Calculated properties

* amorphous HfO2 surface with an F coverage of 6.7 nm⁻², top Hf atom (originally bonded to 5 F and 1 O) carrying 2 C2H5 (the surface has 2 F fewer), 1.19 nm² cell: r²SCAN+rVV10 (remark: a state may be metastable; one patch of a glass that a learned potential made; the surface is metastable, as it has a lower form) Bader charge of the Hf atom 2.58 e, total Bader charge of the ligands -1.06 e, outward displacement of the Hf atom -0.08 Å, length of the Hf atom's shortest bond to the surface 1.96 Å, number of the Hf atom's remaining bonds to the surface 4
* HfF4(100), top Hf atom (originally bonded to 6 F) carrying 3 H (the surface has 3 F fewer), 1.52 nm² cell: r²SCAN+rVV10 Bader charge of the Hf atom 2.60 e, total Bader charge of the ligands -1.65 e, outward displacement of the Hf atom -0.08 Å, length of the Hf atom's shortest bond to the surface 2.13 Å, number of the Hf atom's remaining bonds to the surface 3
* HfO2(-111) (monoclinic, fluorinated surface, 18.3 F/nm²), top Hf atom (originally bonded to already come out onto the surface, 6.3 Å from its site, and has 6 F), in a rebuilt form of the surface, 1.31 nm² cell: r²SCAN+rVV10 (remark: the surface has many rebuilt forms, and lower ones may exist; the surface is metastable, as it has a lower form) Bader charge of the Hf atom 2.85 e, length of the Hf atom's shortest bond to the surface 2.19 Å